First-principles data

excess Ti atom in non-crystalline AlN, defect charge +1, E$_F$ at mid-gap, mean over cells (lowest-energy site in each) | HSE06 on r2SCAN geometries (remark: not checked against measurements; a learned potential made the glass; an electronic state is unsure) | E$_{sol}$ (ref. free Ti atom) -4.43 eV
luzonite-type Ga$_3$AlAs$_4$, Fe replacing Ga (Fe$_\text{Ga}$), chemically ordered alloy, elemental reservoirs (Δμ$_i$ = 0 for all species) | DFT-HSE06 (remark: a hybrid suits this metal reservoir poorly; not checked against measurements) | formation energy (E$_F$ = E$_g$/2) 0.93 eV | most stable charge state with the Fermi level at midgap -1 e | formation energy at the VBM for charge state 0 1.31 eV | formation energy at the VBM for charge state -1 1.76 eV
TiSi$_2$(001) (Strukturbericht C54, clean surface), Ta atom (bonded to 4 N, and to 2 Si of the surface) of intact adsorbed Ta(NtBu)(NEt2)3, surface coverage 0.64 nm⁻² | r2SCAN on r2SCAN+rVV10 geometries (remark: the thin slab distorts; the surface is metastable, as it has a lower form; partly dissociated, with a bond stretched by over 18%; at best metastable, as a reacted form is lower; a bond of the surface opens) | Bader effective charge of tantalum in the ground state 2.17 e | Ta Bader charge (core-hole state, incl. hole charge) 1.72 e | ΔN$_{Bader}$ of the adsorbate (core-hole state minus ground state, overestimates charge transfer) 1.08
amorphous In-Ga-Zn oxide (In:Ga:Zn = 2:1:1), O atom (neighbours Ga at 1.83 Å (which has 4 O), Zn at 2.00 Å (4 O), Zn at 2.04 Å (4 O), In at 2.22 Å (5 O)), defect-free, quenched sample 7, 1 eV broadening, energy scale calibrated to ZnO's measured peak | r2SCAN with half a core hole (remark: such values missed their lab check; a learned potential made the glass) | E$_{onset}$ (O K-edge, σ = 0.25 Mb) 532.49 eV | normalized first moment of the O K-edge XAS spectrum over 528–548 eV 539.19 eV | O K-edge NEXAFS peak position (1st of 2) 537.8 eV | absorption peak position E$_{peak}$ at the O K edge (peak 2 of 2) 541.0 eV
alpha-quartz SiO$_2$ in P3$_2$21, trigonal, As–Hf complex (As$_\text{Si}$–Hf$_\text{Si}$), charge 0, spin 1/2, about C1 symmetry, nucleus: As with 4 O at 1.72 to 1.86 Å, part of the defect and with the most spin | PBEsol on HSE06 geometries (remark: this charge is never the stable one) | eQV_zz/h at the ⁷⁵As nucleus -92.8 MHz | spin density integrated over the atom's Voronoi cell 0.402 electrons
aqueous [Sb(H3SiO4)2(OH)(H2O)], seesaw, singlet, ligand bound by 2 O, protonated at O ×6; ligand, in any protonation state: silicate | ωB97M-V/SMD//B3LYP-D4 with 12 explicit outer waters | intrinsic atomic orbital charge summed over the explicit outer waters 0.21 e
Ga dangling bond with N_3 back-bonding and an added O, near the SiO$_2$/GaN interface on the polar faces, interface 1 (SiO$_2$ on Ga-polar GaN(0001)), 0.7 Å into the GaN | DFT-HSE06 (remark: one site in one model; the passivant also bonds to other atoms) | net spin moment of the cell at charge 0 1 μ_B | shortest bond length of the O atom, to Ga, charge state 0 1.984 angstrom | IAO charge of the O atom, charge state 0 -0.41 e | maximum on-site spin moment from Hirshfeld partitioning, on O, charge state 0 0.80 μ_B
AlH3(N(CH3)3) adsorbed on Al/Sc-terminated Al3Sc(111) precovered with 3.0 (Cp) per nm², surface cell area 2.03 nm² | r2SCAN+rVV10//rev-vdW-DF2 (remark: the same calculation in rev-vdW-DF2 missed its lab check on clean surfaces; the surface itself rearranges; an adsorbed state may be short-lived; it may split as it lands; may include a further rebuilding of the surface; the clean surface's cell may differ in width) | change in adsorption energy relative to the clean surface (positive = weaker binding) 0.35 eV
bond-breaking step that turns adsorbed CNH$_2$ into adsorbed CNH plus hydrogen adatom on Co/Si-terminated CoSi$_2$(110) | rev-vdW-DF2 | N-H bond length in the transition state (breaking bond) 1.51 angstrom | ν$_{imag}$ of the transition state (magnitude, slab frozen) 1131 cm-1 | net adsorbate charge at the transition state from Bader analysis -0.92 e | zero-point energy contribution to the forward activation barrier -0.24 eV
sapphire (Al$_2$O$_3$), Fe interstitial (Fe$_\text{i}$), charge state +1, 3 unpaired electrons, free-carrier scattering neglected, defect concentration 1 × 10²⁰ cm⁻³ | PBEsol (partly with r2SCAN force constants) + T-matrix and Boltzmann transport (remark: the same calculation in r2SCAN missed its lab check on dopants that give free carriers; the defect's scattering is probably a little low; leaves out scattering by the defect's spin or reorientation; sensitive to a small gap between the defect's levels) | average inverse phonon lifetime due to defects at 2 THz 3.0 ns⁻¹ | average inverse phonon lifetime due to defects at 3 THz 21 ns⁻¹ | average inverse phonon lifetime due to defects at 4 THz 190 ns⁻¹ | average inverse phonon lifetime due to defects at 6 THz 160 ns⁻¹ | average inverse phonon lifetime due to defects at 8 THz 140 ns⁻¹ | average inverse phonon lifetime due to defects at 12 THz 160 ns⁻¹
Si–Si bond rupture in aqueous medium with NH$_3$ as the etching species (silicon represented by the cluster Si(SiH$_3$)$_2$(OH)–SiH$_3$), 3 extra explicit H2O, [etchant] = 1 M, associative pathway | ωB97M-V/C-PCM//B3LYP-D4 (remark: this method missed its lab check; the change with temperature is unreliable; rough, as its top isn't a saddle) | log10 of the Eyring rate constant per bond (s⁻¹) at 80 °C and 1 M etchant -6.7
the reaction AlClI* → AlCl* + I* on Al-terminated Ni2Al3(10-11) | r2SCAN+rVV10//rev-vdW-DF2 (remark: this method puts whole depositions too far uphill) | reaction energy for separately adsorbed reactants and products -0.67 eV
Si$_3$H$_8$* + I* → SiH$_3$SiH$_2$SiH$_2$* + HI* on Si-terminated TaSi$_2$(10-12) with an I precoverage of 6.5 per nm², surface cell area 1.53 nm² | r2SCAN+rVV10//rev-vdW-DF2 (remark: not checked against measurements; the surface itself rearranges; an adsorbed state may be short-lived; it may split as it lands; the search may have missed a lower arrangement of the layer) | reaction energy for separately adsorbed reactants and products 0.90 eV
amorphous In-Ga-Zn-O (In:Ga:Zn = 1:4:1), O atom (bonded to 1 In, 2 Ga and 1 Zn; 3.12 Å from the defect) at interstitial H (charge -1; as H on metal; nearest metals In at 1.8 Å, Ga at 2.2 Å, Ga at 2.5 Å, Ga at 2.7 Å and In at 2.8 Å) | DFT-r2SCAN (remark: not checked against measurements; a learned potential made the glass; usually not the lowest form at this charge; includes a lasting rearrangement of the glass; without the cell's charged background, about 0.2 eV higher per unit of positive charge; with the core hole its sign may differ) | initial-state contribution to the O 1s binding energy shift from the average over O atoms in the defect-free film 0.49 eV | O 1s binding energy shift in the initial-state approximation, relative to the same atom without the defect 0.15 eV
(001)-oriented Si with an otherwise H-saturated 2×1 surface reconstruction, reaction Sb(CH3)3(g) → Sb(CH3)2* + CH3* (dissociative adsorption) at the two atoms of one dimer (bare Si and bare Si), 2.36 nm² supercell | transition-state theory on HSE06-D3(BJ)//r2SCAN+rVV10 (remark: r2SCAN+rVV10 missed its lab check on barriers) | log10 of the first-order rate constant in s⁻¹ for barrier crossing from the adsorbed state at 1000 °C 6.7
rutile TiO$_2$, Co replacing Ti (Co$_\text{Ti}$), charge 0, spin 1/2, about C1 symmetry, nucleus: Co with 6 O at 1.85 to 1.91 Å, part of the defect and with the most spin | PBEsol on HSE06 geometries (remark: a lower, rearranged state exists) | spin density integrated over the atom's Voronoi cell 0.682 electrons